First-principles data

DFT-PBE predicts that CrSO4 [C2/c] has a net moment of 0.0 μB per atom.
DFT-PBE gives MnVO4 [C2/c] a net moment of 0.0 μB per atom.
DFT-PBEsol predicts that TlNO2 [P2_1] has a net moment of 0.0 μB per atom.
r2SCAN+rVV10 predicts that KTlNi2Cl6 [Fm-3m] has a net moment of 0.0 μB per atom.